First-principles data

At the RPBE level, the fcc Rh(111) / Ti-terminated C49 TiSi2(010) junction (from bottom to top, interface supercell of 12:6 surface cells, strain no more than 1.8%, close-packed rows 14° off those of the crystal before) (remark: the same calculation in r2SCAN missed its lab check; an idealized interface) shows a Rh/TiSi2 work of adhesion, Rh lower and TiSi2 upper of 3.55 J/m2.